rhombohedral ordered Mg0.5Cd0.5Se [#160] | DFT-PBEsol | volume 27.1 Å³ per atom